sixfold-coordinated site on the α-AlF₃ (01-12) surface, reaction AlBr3* → Al vacancy + AlBr3(g) at a top Al atom (originally bonded to 6 F), 1.92 nm² cell by HSE06-D3(BJ)//r2SCAN+rVV10 (remark: not checked against measurements; a state may be metastable) → E_des of the etch product 3.16 eV
α-Al₂O₃ (0001), clean surface, reaction AlCl3(TMEDA)* + 3 H* (on O) → Al vacancy holding 3 H + AlCl3(TMEDA)(g) (TMEDA = tetramethylethylenediamine) at a top Al atom (originally bonded to 3 O), 1.37 nm² cell by RPBE//r2SCAN+rVV10 (remark: not checked against measurements; a state may be metastable) → E_des of the etch product 1.49 eV
m-HfO₂(-111) fluorinated to 18.3 F per nm², reaction Hf(dmae)* + 3 F* → Hf vacancy + HfF3(dmae)(g) (dmae = 2-dimethylaminoethoxide) at a top Hf atom (originally bonded to 6 F; already out on the surface, 6.3 Å from its lattice site), in a rebuilt form of the surface, 1.31 nm² cell by rev-vdW-DF2//r2SCAN+rVV10 (remark: not checked against measurements; the surface has many rebuilt forms, and lower ones may exist; the surface is metastable, as it has a lower form) → E_des of the etch product 2.24 eV
sixfold-coordinated site on GaF₃(01-12), reaction Ga(TMEDA)* + 3 F* → Ga vacancy + GaF3(TMEDA)(g) (TMEDA = tetramethylethylenediamine) at a top Ga atom (originally bonded to 6 F), 2.01 nm² cell by RPBE//r2SCAN+rVV10 (remark: not checked against measurements) → E_des of the etch product 1.23 eV